Computed values

| compound | method | remark | result |
|---|---|---|---|
| junction between AlGaAs (Al content 43.75%) and SiGe (Ge content 90.625%) on Ge(110) | HSE06 + spin-orbit coupling | - | E<sub>v</sub>(Al<sub>0.4375</sub>Ga<sub>0.5625</sub>As) - E<sub>v</sub>(Si<sub>0.09375</sub>Ge<sub>0.90625</sub>) -0.827 eV; theoretical energy gap of Al<sub>0.4375</sub>Ga<sub>0.5625</sub>As 1.923 eV; theoretical energy gap of Si<sub>0.09375</sub>Ge<sub>0.90625</sub> 0.749 eV |
| WNi<sub>4</sub> contact to Si(111) | r²SCAN | - | interfacial energy σ -0.70 J m⁻² |
| P21/c Pd7Se2(001) on Cmcm InVO4(011) | r2SCAN+rVV10 | - | shortest interfacial contact distance 2.14 Å; interface dipole potential step ΔV -0.88 eV |
| a-Zn<sub>0.9</sub>Si<sub>0.1</sub>O<sub>1.1</sub>/4H-SiC interface | dielectric-dependent PBE0 | a learned potential made the glass | theoretical E<sub>g</sub>,ins 3.747 eV |